DFT results

crystal & symmetry & theory & result \\
\hline
hydrohalite (NaCl·2H2O) & - & r2SCAN+rVV10 & rms displacement of H along the a axis at 298 K 0.215 Å; root-mean-square displacement of hydrogen atoms along b at 298 K 0.231 Å; H c-axis RMS displacement at 298 K 0.227 Å; rms displacement of Cl along the a axis at 298 K 0.159 Å; root-mean-square displacement of chlorine atoms along b at 298 K 0.170 Å; Cl c-axis RMS displacement at 298 K 0.155 Å \\
CsRbWS4 & P21/m & r2SCAN+rVV10 & rms displacement of W along the a axis at 298 K 0.136 Å; root-mean-square displacement of tungsten atoms along b at 298 K 0.134 Å; W c-axis RMS displacement at 298 K 0.132 Å; rms displacement of S along the a axis at 298 K 0.170 Å; root-mean-square displacement of sulfur atoms along b at 298 K 0.170 Å; S c-axis RMS displacement at 298 K 0.171 Å \\
Sm2OS2 & P21/c & r²SCAN & rms displacement of S along the a axis at 298 K 0.087 Å; root-mean-square displacement of sulfur atoms along b at 298 K 0.086 Å; S c-axis RMS displacement at 298 K 0.087 Å \\
Ba3MgSi2 & Ibam & r²SCAN & rms displacement of Ba along the a axis at 298 K 0.128 Å; root-mean-square displacement of barium atoms along b at 298 K 0.132 Å; Ba c-axis RMS displacement at 298 K 0.132 Å; rms displacement of Mg along the a axis at 298 K 0.125 Å; root-mean-square displacement of magnesium atoms along b at 298 K 0.114 Å; Mg c-axis RMS displacement at 298 K 0.128 Å \\
Nd2Cu2O5 & Pbam & r²SCAN & rms displacement of O along the a axis at 298 K 0.093 Å; root-mean-square displacement of oxygen atoms along b at 298 K 0.097 Å; O c-axis RMS displacement at 298 K 0.084 Å \\
Ru3IrO8 & Immm & r²SCAN & rms displacement of O along the a axis at 298 K 0.057 Å; root-mean-square displacement of oxygen atoms along b at 298 K 0.066 Å; O c-axis RMS displacement at 298 K 0.066 Å \\
Ag2MgSiSe4 & I-42m & r2SCAN+rVV10 & Ag c-axis RMS displacement at 298 K 0.184 Å; 298 K rms displacement ⟨u_⊥c²⟩^(1/2) of silver atoms 0.219 Å; Mg c-axis RMS displacement at 298 K 0.163 Å; 298 K rms displacement ⟨u_⊥c²⟩^(1/2) of magnesium atoms 0.137 Å; Si c-axis RMS displacement at 298 K 0.112 Å; 298 K rms displacement ⟨u_⊥c²⟩^(1/2) of silicon atoms 0.110 Å \\
Ba2YFe3O8 & P4/mmm & r2SCAN+U & O c-axis RMS displacement at 298 K 0.087 Å; 298 K rms displacement ⟨u_⊥c²⟩^(1/2) of oxygen atoms 0.078 Å \\
Tb3FeGaS7 & P63 & r²SCAN & Tb c-axis RMS displacement at 298 K 0.093 Å; 298 K rms displacement ⟨u_⊥c²⟩^(1/2) of terbium atoms 0.093 Å; Fe c-axis RMS displacement at 298 K 0.094 Å; 298 K rms displacement ⟨u_⊥c²⟩^(1/2) of iron atoms 0.114 Å; Ga c-axis RMS displacement at 298 K 0.078 Å; 298 K rms displacement ⟨u_⊥c²⟩^(1/2) of gallium atoms 0.093 Å \\
AlSbO4 & Cmmm & r²SCAN & rms displacement of O along the a axis at 298 K 0.068 Å; root-mean-square displacement of oxygen atoms along b at 298 K 0.067 Å; O c-axis RMS displacement at 298 K 0.058 Å \\
Zr2Se3S3 & Pm & r2SCAN+rVV10 & rms displacement of Zr along the a axis at 298 K 0.087 Å; root-mean-square displacement of zirconium atoms along b at 298 K 0.069 Å; Zr c-axis RMS displacement at 298 K 0.090 Å; rms displacement of Se along the a axis at 298 K 0.091 Å; root-mean-square displacement of selenium atoms along b at 298 K 0.089 Å; Se c-axis RMS displacement at 298 K 0.095 Å \\
TiGeO4 & P21/c & r²SCAN & rms displacement of Ti along the a axis at 298 K 0.075 Å; root-mean-square displacement of titanium atoms along b at 298 K 0.083 Å; Ti c-axis RMS displacement at 298 K 0.079 Å; rms displacement of Ge along the a axis at 298 K 0.056 Å; root-mean-square displacement of germanium atoms along b at 298 K 0.061 Å; Ge c-axis RMS displacement at 298 K 0.059 Å \\
Sr4AsPBr2 & P2/m & r2SCAN+rVV10 & rms displacement of Sr along the a axis at 298 K 0.104 Å; root-mean-square displacement of strontium atoms along b at 298 K 0.103 Å; Sr c-axis RMS displacement at 298 K 0.107 Å; rms displacement of As along the a axis at 298 K 0.093 Å; root-mean-square displacement of arsenic atoms along b at 298 K 0.094 Å; As c-axis RMS displacement at 298 K 0.114 Å \\
BaIn2P2 & P21/m & r2SCAN+rVV10 & rms displacement of P along the a axis at 298 K 0.100 Å; root-mean-square displacement of phosphorus atoms along b at 298 K 0.089 Å; P c-axis RMS displacement at 298 K 0.098 Å \\
Eu3GaO6 & Cmc21 & r²SCAN & rms displacement of Eu along the a axis at 298 K 0.069 Å; root-mean-square displacement of europium atoms along b at 298 K 0.069 Å; Eu c-axis RMS displacement at 298 K 0.066 Å; rms displacement of Ga along the a axis at 298 K 0.079 Å; root-mean-square displacement of gallium atoms along b at 298 K 0.071 Å; Ga c-axis RMS displacement at 298 K 0.062 Å \\
La3MnAlSe7 & P63 & r2SCAN+rVV10 & Se c-axis RMS displacement at 298 K 0.100 Å; 298 K rms displacement ⟨u_⊥c²⟩^(1/2) of selenium atoms 0.096 Å \\
Eu5Ru2O12 & C2/m & r²SCAN & rms displacement of Eu along the a axis at 298 K 0.064 Å; root-mean-square displacement of europium atoms along b at 298 K 0.069 Å; Eu c-axis RMS displacement at 298 K 0.066 Å; rms displacement of Ru along the a axis at 298 K 0.057 Å; root-mean-square displacement of ruthenium atoms along b at 298 K 0.060 Å; Ru c-axis RMS displacement at 298 K 0.063 Å \\
CdAlBiTe & R3m & r2SCAN+rVV10 & Te c-axis RMS displacement at 298 K 0.116 Å; 298 K rms displacement ⟨u_⊥c²⟩^(1/2) of tellurium atoms 0.134 Å \\
BaSr2CaTe4 & P2/m & r2SCAN+rVV10 & rms displacement of Ca along the a axis at 298 K 0.123 Å; root-mean-square displacement of calcium atoms along b at 298 K 0.122 Å; Ca c-axis RMS displacement at 298 K 0.119 Å; rms displacement of Te along the a axis at 298 K 0.109 Å; root-mean-square displacement of tellurium atoms along b at 298 K 0.107 Å; Te c-axis RMS displacement at 298 K 0.109 Å \\
Ba3NiTa2O9 (barium nickel tantalate) & P-3m1 & r2SCAN+U & Ba c-axis RMS displacement at 298 K 0.075 Å; 298 K rms displacement ⟨u_⊥c²⟩^(1/2) of barium atoms 0.075 Å; Ni c-axis RMS displacement at 298 K 0.067 Å; 298 K rms displacement ⟨u_⊥c²⟩^(1/2) of nickel atoms 0.066 Å; Ta c-axis RMS displacement at 298 K 0.051 Å; 298 K rms displacement ⟨u_⊥c²⟩^(1/2) of tantalum atoms 0.054 Å \\
silinaite (NaLiSi2O5·2H2O) & - & r²SCAN & rms displacement of O along the a axis at 298 K 0.105 Å; root-mean-square displacement of oxygen atoms along b at 298 K 0.117 Å; O c-axis RMS displacement at 298 K 0.109 Å \\
Sr2FeAl3O8 & P21 & r2SCAN+U & rms displacement of Sr along the a axis at 298 K 0.095 Å; root-mean-square displacement of strontium atoms along b at 298 K 0.096 Å; Sr c-axis RMS displacement at 298 K 0.091 Å; rms displacement of Fe along the a axis at 298 K 0.070 Å; root-mean-square displacement of iron atoms along b at 298 K 0.078 Å; Fe c-axis RMS displacement at 298 K 0.085 Å \\
Ca4CeN4 & C2/m & r²SCAN & rms displacement of Ca along the a axis at 298 K 0.084 Å; root-mean-square displacement of calcium atoms along b at 298 K 0.083 Å; Ca c-axis RMS displacement at 298 K 0.081 Å; rms displacement of Ce along the a axis at 298 K 0.073 Å; root-mean-square displacement of cerium atoms along b at 298 K 0.062 Å; Ce c-axis RMS displacement at 298 K 0.074 Å \\
α-P3N5 & C2/c & r²SCAN & rms displacement of P along the a axis at 298 K 0.054 Å; root-mean-square displacement of phosphorus atoms along b at 298 K 0.063 Å; P c-axis RMS displacement at 298 K 0.056 Å; rms displacement of N along the a axis at 298 K 0.084 Å; root-mean-square displacement of nitrogen atoms along b at 298 K 0.096 Å; N c-axis RMS displacement at 298 K 0.090 Å \\
TiRuSi & Pnma & r²SCAN & rms displacement of Ti along the a axis at 298 K 0.079 Å; root-mean-square displacement of titanium atoms along b at 298 K 0.079 Å; Ti c-axis RMS displacement at 298 K 0.076 Å; rms displacement of Ru along the a axis at 298 K 0.061 Å; root-mean-square displacement of ruthenium atoms along b at 298 K 0.057 Å; Ru c-axis RMS displacement at 298 K 0.061 Å \\
CsGdSiS4 & P212121 & r2SCAN+rVV10 & rms displacement of Si along the a axis at 298 K 0.100 Å; root-mean-square displacement of silicon atoms along b at 298 K 0.098 Å; Si c-axis RMS displacement at 298 K 0.108 Å; rms displacement of S along the a axis at 298 K 0.114 Å; root-mean-square displacement of sulfur atoms along b at 298 K 0.113 Å; S c-axis RMS displacement at 298 K 0.115 Å \\
C6H10EuN3O11P2 & C2/c & r2SCAN+rVV10 & rms displacement of N along the a axis at 298 K 0.124 Å; root-mean-square displacement of nitrogen atoms along b at 298 K 0.130 Å; N c-axis RMS displacement at 298 K 0.135 Å; rms displacement of H along the a axis at 298 K 0.199 Å; root-mean-square displacement of hydrogen atoms along b at 298 K 0.240 Å; H c-axis RMS displacement at 298 K 0.183 Å \\
PrZn2Al2 & I4/mmm & r²SCAN & Pr c-axis RMS displacement at 298 K 0.082 Å; 298 K rms displacement ⟨u_⊥c²⟩^(1/2) of praseodymium atoms 0.071 Å; Zn c-axis RMS displacement at 298 K 0.087 Å; 298 K rms displacement ⟨u_⊥c²⟩^(1/2) of zinc atoms 0.089 Å; Al c-axis RMS displacement at 298 K 0.086 Å; 298 K rms displacement ⟨u_⊥c²⟩^(1/2) of aluminum atoms 0.088 Å \\
Hf4CN3 & R-3m & r²SCAN & Hf c-axis RMS displacement at 298 K 0.051 Å; 298 K rms displacement ⟨u_⊥c²⟩^(1/2) of hafnium atoms 0.052 Å; C c-axis RMS displacement at 298 K 0.058 Å; 298 K rms displacement ⟨u_⊥c²⟩^(1/2) of carbon atoms 0.056 Å; N c-axis RMS displacement at 298 K 0.060 Å; 298 K rms displacement ⟨u_⊥c²⟩^(1/2) of nitrogen atoms 0.062 Å \\
MnTi(SO4)3 & R3c & r2SCAN+U & Mn c-axis RMS displacement at 298 K 0.092 Å; 298 K rms displacement ⟨u_⊥c²⟩^(1/2) of manganese atoms 0.099 Å; Ti c-axis RMS displacement at 298 K 0.066 Å; 298 K rms displacement ⟨u_⊥c²⟩^(1/2) of titanium atoms 0.076 Å; S c-axis RMS displacement at 298 K 0.076 Å; 298 K rms displacement ⟨u_⊥c²⟩^(1/2) of sulfur atoms 0.087 Å \\
MgGa2GeN4 & I-42m & r²SCAN & Mg c-axis RMS displacement at 298 K 0.073 Å; 298 K rms displacement ⟨u_⊥c²⟩^(1/2) of magnesium atoms 0.066 Å; Ga c-axis RMS displacement at 298 K 0.061 Å; 298 K rms displacement ⟨u_⊥c²⟩^(1/2) of gallium atoms 0.059 Å; Ge c-axis RMS displacement at 298 K 0.054 Å; 298 K rms displacement ⟨u_⊥c²⟩^(1/2) of germanium atoms 0.055 Å \\
TbMgNi & Cmcm & r²SCAN & rms displacement of Tb along the a axis at 298 K 0.090 Å; root-mean-square displacement of terbium atoms along b at 298 K 0.097 Å; Tb c-axis RMS displacement at 298 K 0.094 Å; rms displacement of Mg along the a axis at 298 K 0.132 Å; root-mean-square displacement of magnesium atoms along b at 298 K 0.105 Å; Mg c-axis RMS displacement at 298 K 0.127 Å \\